TiCoGe (Pnma), gallium at the germanium position, on 1 of 8 sublattice sites by BEEF-vdW -> substitution energy 0.56 eV
In2GaAs2Sb (P-3m1), germanium at the gallium position, on 1 of 4 sublattice sites by DFT-PBEsol -> substitution energy 0.25 eV
Sn2GeS2Se4 (C2/m), Bi substituting for Sn, 1 in 6 by vdW-DF2 (remark: doubtful: it includes the strain energy of another functional's geometry) -> substitution energy 0.74 eV
TaPt2Ni (Pmmn), titanium at the tantalum position, on 1 of 8 sublattice sites by BEEF-vdW (remark: doubtful: it includes the strain energy of another functional's geometry) -> substitution energy -0.40 eV
HfTi4Te10 (P-3m1), selenium at the tellurium position (site 5 of 5), on 1 of 30 sublattice sites by optB88-vdW (remark: doubtful: it includes the strain energy of another functional's geometry) -> substitution energy -0.58 eV
HfZr3S4Se4 (P3), arsenic at the sulfur position (next to 1 Hf and 2 Zr), on 1 of 12 sublattice sites by rMS-RPBEl (remark: doubtful: it includes the strain energy of another functional's geometry) -> substitution energy 2.54 eV
zinc-blende ZnS (F-43m), magnesium at the zinc position, on 1 of 16 sublattice sites by SevenNet-0 (machine-learned potential) -> substitution energy -1.12 eV
NbPt2 (Immm), sodium at the niobium position, on 1 of 9 sublattice sites by BEEF-vdW (remark: doubtful: it includes the strain energy of another functional's geometry) -> substitution energy 2.86 eV
C54 titanium disilicide, tin at the titanium position, on 1 of 12 sublattice sites by DFT-r2SCAN -> substitution energy 5.12 eV
NaRhSe2 (R-3m), cobalt at the rhodium position, on 1 of 7 sublattice sites by PET-OMat-S (machine-learned potential) -> substitution energy 0.47 eV
In7P2As4Sb (Cm), Ga substituting for In (site 7 of 7), 1 in 21 by DFT-PBEsol -> substitution energy -0.14 eV
FePt2Ni (P4/mmm), In substituting for Fe, 1 in 8 by DFT-r2SCAN -> substitution energy -0.25 eV
Cr2Rh (Fd-3m), manganese at the chromium position, on 1 of 16 sublattice sites by MS0 -> substitution energy 0.07 eV
Cu2GaAlO4 (P-3m1), Si substituting for Ga, 1 in 4 by vdW-DF -> substitution energy -0.29 eV
Ca3PdGa3Ge2 (P31m), tin at the germanium position, on 1 of 6 sublattice sites by DFT-HSE06 -> substitution energy 0.32 eV
Pd4In3Al (R3), zinc at the indium position, on 1 of 12 sublattice sites by SevenNet-l3i5 (machine-learned potential) -> substitution energy -0.02 eV